PBEsol gives Ta3 W5 (space group Im-3m, no. 229) a D(E) averaged from about 0.2 eV below to about 0.2 eV above EF of 0.476 states/eV per atom, a G_Hill of 117.1 GPa, a Young's modulus E in the Hill approximation of 308.4 GPa, an elastic stiffness coefficient c11 of 465.7 GPa, an elastic stiffness coefficient c12 of 188.8 GPa and an elastic stiffness coefficient c44 of 104.7 GPa.